Calculated properties

When a substitutional Ta impurity at the Cr site (TaCr) in K₂MgH₄Cr₂O₁₀ in P-1 (substituted fraction x = 1/6) is calculated with hybrid DFT (HSE06), the substitution energy is -1.65 eV.